Compound; System; Functional; Remark; Result
the aqueous cleavage of the Zn-O bond of Zn(OH)(H2O)2-OSn(OH)3 (a cluster model of an oxide of In, Ga, Zn or Sn, such as IGZO or ITO) by HCl; 3 further explicit waters, etchant at 1 mol/L, its parts already together, a path on which the metal first binds the new group; LC-ωPBE-D3(BJ)/SMD//B3LYP-D4; "this method missed its lab check; includes the metal's uptake of water; the metal may hold too few waters; forms with a further bridge, which can be much lower, were left out"; "reactant-complex free energy at 25 °C, referenced to the free reactants -119.5 kJ mol⁻¹; activation free energy from the separated reactants to the first transition state (Zn–Cl bond formation) at 25 °C -111.3 kJ mol⁻¹; Gibbs free energy of the intermediate (bond intact, new non-water ligand on the metal) relative to the separated reactants at 25 °C -148.8 kJ mol⁻¹; relative free energy of TS2 at 25 °C (Zn-O cleavage, separated reactants taken as zero) -124.1 kJ mol⁻¹; G(product complex) − G(separated reactants) at 25 °C -143.3 kJ mol⁻¹"
aqueous-phase Ti–O bond breaking by the HF2⁻ anion in titanium silicate modeled by the Ti(OH)3-OSi(OH)3 cluster; explicit solvation by 3 further H2O, 1 mol dm⁻³ etchant, mechanism in which the metal first coordinates the new ligand; LC-ωPBE-D3(BJ)/SMD//B3LYP-D4; "this method missed its lab check; includes the metal's uptake of water; the metal may hold too few waters; forms with a further bridge, which can be much lower, were left out"; "reactant-complex free energy at 25 °C, referenced to the free reactants -2.9 kJ mol⁻¹; activation free energy from the separated reactants to the first transition state (Ti–F bond formation) at 25 °C 14.1 kJ mol⁻¹; Gibbs energy change at 25 °C from the separated reactants to the first intermediate (bond uncleaved, metal bearing a new group other than water) -29.5 kJ mol⁻¹; Gibbs energy at 25 °C of the second transition state, where the titanium–fluorine bond forms, referenced to infinitely separated reactants -9.5 kJ mol⁻¹; second-intermediate free energy referenced to the free reactants (bond not yet broken, entering group other than water bonded to the metal, 25 °C) -50.7 kJ mol⁻¹; Gibbs energy ΔG of transition state 3 (involving 2 hydrogen transfers) at 25 °C referenced to the reactants at infinite separation -1.3 kJ mol⁻¹"
aqueous cleavage of the B-N bond of B(OH)2-NHB(NH2)2 (a cluster model of boron nitride) by water; associative mechanism, in pure water, 3 extra water molecules treated explicitly; r²SCAN-D4/SMD//B3LYP-D4; this method missed its lab check; "reactant-complex free energy at 25 °C, referenced to the free reactants 14.7 kJ mol⁻¹; free energy of intermediate 1 (adduct) at 25 °C with respect to the separated reactants 54.7 kJ mol⁻¹; Gibbs free energy of TS2 (3 H transfers) relative to the separated reactants at 25 °C 69.0 kJ mol⁻¹; relative free energy at 25 °C of the adduct formed as the second intermediate, with the sum of the isolated reactants set to zero 8.7 kJ mol⁻¹; Gibbs energy ΔG of the B–N bond-breaking transition state TS3 at 25 °C referenced to infinitely separated reactants 17.0 kJ mol⁻¹; G(product complex) − G(separated reactants) at 25 °C -16.3 kJ mol⁻¹"
aqueous cleavage of the Ge-H bond of GeH(GeH3)2-H (a cluster model of germanium) by water (helped by F⁻); microsolvated by 3 additional H2O, c(etchant) = 1 mol/L, direct path without an adduct; ωB97M-V/SMD//B3LYP-D4; this method missed its lab check; "reactant-complex free energy at 25 °C, referenced to the free reactants 25.7 kJ mol⁻¹; G(TS) − ΣG(isolated reactants) at 25 °C for Ge–O formation and Ge–H scission with H transfer 160.8 kJ mol⁻¹; G(product complex) − G(separated reactants) at 25 °C 30.0 kJ mol⁻¹"